We ran transition-state theory on r2SCAN+rVV10 (no better than guessing on published processes) on the initial uptake of tricarbonyl(2,3-dimethylbutadiene)ruthenium after the inhibitor 3-hexyne (100 Pa; a layer with a one-molecule gap in each cell wherever it stays) on Ru(0001) (bare) against a-Si<sub>3</sub>N<sub>4</sub> terminated by NH<sub>2</sub> at 4.3 per nm² and NH at 4.3 per nm² (partial pressure of the precursor: 10 Pa) (remark: this method missed its lab check on sticking probabilities; first steps on ideal surfaces, not a film's selectivity; one patch of a glass that a learned potential made; the slab has a lower form; this approach missed its lab check on selectivity; uptake on Ru(0001) is rough) and found that its lg of the substrate-to-substrate uptake rate ratio, Ru(0001) divided by Si<sub>3</sub>N<sub>4</sub>, T = 150 °C is 1.3, its lg of the substrate-to-substrate uptake rate ratio, Ru(0001) divided by Si<sub>3</sub>N<sub>4</sub>, T = 250 °C is 0.6 and its lg of the substrate-to-substrate uptake rate ratio, Ru(0001) divided by Si<sub>3</sub>N<sub>4</sub>, T = 350 °C is 0.1.